Calculations on O vacancy in a-InGaZnO4 (N = 168 atoms, sample 1) with HISS + transition-state theory with r2SCAN prefactors (remark: a learned potential made the glass; not checked against measurements; the highest saddle's energy is only estimated) yield an activation energy for defect diffusion (charge +2, 100–400 °C) of 1.69 eV and a log10 D_0 (cm²/s), q = +2, 100–400 °C of -1.2.